We ran r2SCAN with HSE06 band edges on Y3Si5/InAlAs2 (001) (remark: this method failed a lab check: a barrier's change between two contacts on one III–V crystal; this method failed a lab check: a barrier's change between two nitrides or other such compounds on Si or Ge) and found that its Schottky barrier Φn is 0.719 eV and its Schottky barrier Φp is 0.641 eV.
We ran r2SCAN+rVV10 with HSE06 band edges on F-43m YNiBi(100) on Pm-3m BaSnO3(100) and found that its valence band offset Ev(YNiBi) − Ev(BaSnO3) is 3.62 eV and its conduction band offset Ec(YNiBi) − Ec(BaSnO3) is 1.25 eV.
We ran r2SCAN+rVV10 on Hf3AlN (010) deposited on Hf5Ge3 (10-10), fit 2 and found that its work of separation is 4.13 J/m², its minimum interfacial distance is 2.83 angstrom and its contact potential Vc is 0.527 eV.
When Ag (110) deposited on Cu2S (101) is calculated with r2SCAN+rVV10 (remark: this method failed a lab check: work of separation), the work of separation is 1.31 J/m².